Simulation summary

PBEsol gives the (110) surface plane of VTaC2 [P4/mmm] (10.9 Å thick) (remark: doubtful: it includes the strain energy of another functional's geometry) a surface energy of 1.79 J/m².
rev-vdW-DF2 gives a two-dimensional (2D) nanosheet of Pb3MgO4 [I4mm] (2 monolayers) (remark: doubtful) a VBM depth below vacuum of 4.63 eV.
PBE gives In2PSb [R-3m] an a-axis length of 3.995 angstrom, a c lattice constant of 21.58 angstrom, a density of 6.388 g/cm3, an average nearest-neighbor distance of 2.849 angstrom and a shortest interatomic distance d_min of 2.765 angstrom.
PET-MAD-S 1.6 (machine-learned potential) gives the point defect V_Cd^0 (site 1 of 5) in HgCd5Se5Te [P3m1] (36-atom supercell, elemental reference states) a ΔE_f of 2.46 eV.
PET-OMat-S (machine-learned potential) predicts that the (0001) surface plane of alpha-quartz silicon(IV) oxide [P3_221] (9.2 Å thick) has a surface energy of 2.24 J/m². Measurements on SiO2 (quartz, P3121) find a mean surface energy of 0.78 J/m² (powder).
r2SCAN predicts that TaSi [Fm-3m] has a bulk modulus of 170 GPa.
PBEsol predicts that Ni6ScC2TeS [Pm] has a N(E) within ~0.4 eV of E_F of 0.538 states/eV per atom.
PBEsol+U gives Sn2Zn2CdMgO8 [C2/m] (remark: doubtful) a hole conductivity effective mass (directional harmonic mean) of 1.391 m_e.
TPSS predicts that a two-dimensional (2D) nanosheet of magnesium diiodide has an EA of 2.63 eV.
optB86b-vdW gives the point defect Pb_In in GaInSe2 [P-3m1] (25% Pb-doped, under -1.2% (0001) epitaxial strain) a calculated E_gap (HOMO-LUMO) of 0.000 eV.
PBEsol gives the point defect As_i^0 in Al2PAs [R3m] (28-atom supercell, elemental reference states) a ΔE_f of 3.16 eV.
PBEsol gives the (11-20) surface of ilmenite-type ZnGeO3 [R-3] (7.5 Å film) a surface energy of 1.19 J/m².
PBEsol predicts that the (001) surface plane of Hg2P3Cl [C2/c] (3.7 Å thick) has an EA of 3.45 eV.
PBE predicts that NiCo2Fe3 [Cmmm] has a N(E) within ~0.4 eV of E_F of 0.951 states/eV per atom, an electron spin polarization in an energy window around E_F of -67.32 % and a largest local spin magnetic moment μ_spin of 2.739 μB.
PBEsol predicts that Ru2CoNiAl4 [Cmmm] has a bulk modulus of 198 GPa.
r²SCAN+rVV10 gives the (001) surface of WGeSi [Cmcm] (11.6 Å film) a N(E) within ~0.2 eV of E_F of 0.562 states/eV per atom.
PBEsol predicts that La2OSe2 [P21/c] has an a-axis length of 8.881 angstrom, a lattice parameter b of 7.395 angstrom, a c lattice constant of 7.362 angstrom, a density of 6.294 g/cm3, an average nearest-neighbor distance of 2.629 angstrom and a conventional unit cell angle β of 99.59 deg.
LDA gives a neutral Al vacancy in Mg2AlNbO6 [R3] (40-atom cell) a calculated max. energy gap near E_F of 3.565 eV and a calculated E_gap (HOMO-LUMO) of 0.000 eV.
PET-OMAD-S (machine-learned potential) predicts that In4PN3 [P-43m] has a shear modulus (VRH average) of 38.68 GPa, a polycrystalline Young's modulus (Hill) of 103.6 GPa, a mixing enthalpy with respect to F-43m InP and F-43m InN of 115.9 meV atom⁻¹, a Hill-averaged Poisson ratio of 0.339, a hardness (Vickers, empirical estimate) of 5.841 GPa and a polycrystalline longitudinal elastic wave velocity v_l of 5.044 km s⁻¹.
r2SCAN predicts that Ge substituting for Si (6-fold site) in NbReSi [P31m] (1 in 9) has an a-axis length of 6.746 angstrom, a c lattice constant of 3.436 angstrom, a mean dopant–neighbour distance over the 6 closest atoms of 2.571 angstrom and an atomic volume change ΔΩ/Ω_0 of 1.388 %.
PBEsol+D3 predicts that a sheet of ZnI2O6 [P3] (2 layers) (remark: doubtful) has an EA of 2.33 eV.
MACE-MPA-0 (machine-learned potential) predicts that Bi2SbGaTe6 [Cm] (remark: doubtful: it includes the strain energy of another functional's geometry) has an E_form of -0.22 eV per atom.
PBEsol predicts that the (11-20) surface plane of PbCd [R-3m] (6.8 Å thick) has a work function of 3.79 eV.
PBEsol predicts that the (100) surface of Al5P2As3 [Imm2] (4.0 Å film) has a surface energy of 0.72 J/m².